Computed values

Q: What does rev-vdW-DF2 give for Ge3Cl2Br4 [P-3m1] (under biaxial strain of +2.4% in the (0001) plane)?
A: The direction-averaged hole mass mh (harmonic mean) is 1.256 m_e, the E_strained − E_unstrained is 4.344 meV/atom and the average in-plane stress (σxx + σyy)/2 (tensile > 0) is 1.060 GPa.

Task: estimate the GFN1-xTB (tight binding) result for CuAg7 [Fm-3m] (+2% biaxial strain in the (100) plane).
Answer: E_strained − E_unstrained 5.317 meV/atom and average in-plane stress (σxx + σyy)/2 (tensile > 0) 2.445 GPa

Task: estimate the optB88-vdW result for Ba2GaTe4 [P21/m].
Answer: N(E) within ~0.4 eV of EF 0.102 states/eV per atom

Q: What does HSE06 give for Cd2Mg6S5Te3 [P3m1] (-1% biaxial strain in the (0001) plane)?
A: The cell volume per atom is 26.7 A^3/atom.

Q: What does PET-OMat-S (machine-learned potential) give for TaPt8 [I4/mmm]?
A: The formation enthalpy is -0.43 eV/atom.

Task: estimate the HSE06 result for ordered Mg0.5Hg0.25Zn0.25Se0.25Te0.75 [P1].
Answer: calculated band gap 1.69 eV

Task: estimate the HLE17 result for PbSrInSbO6 [F-43m].
Answer: calculated minimum vertical band gap 1.780 eV

Task: estimate the MGGAC result for InTa3Bi5 [P6/mmm] (under biaxial strain of -2% in the (10-10) plane).
Answer: N(E) within ~0.2 eV of EF 0.517 states/eV per atom